[r2SCAN+rVV10] (101)-oriented alpha-cristobalite SiO2 with 4.9 Q3 Si-OH surface sites per nm², gain peak (mostly the symmetric C-H stretch of CH3 bonded to N) in the infrared difference spectrum (after less before, reacting groups only, field normal to the surface, 20 cm-1 line width) of the step O-SiMe3* + SiH(NMe2)3 → O-SiH(NMe2)2* + SiMe3(NMe2) (earlier: SiMe3(NMe2) binds at O-H and loses NMe2 as HNMe2), 1.6 nm² cell (remark: not checked against measurements; the product may have lower forms): gain in integrated IR intensity per cell, taken as that of one line of matching height = 44 km/mol